DFT results

vdW-DF-C09 predicts that strontium tin zirconium oxide (Sr₃SnZr₂O₉) [Cmmm] (external pressure of 12 GPa) has a hole mass (harmonic mean over directions) of 1.140 m_e.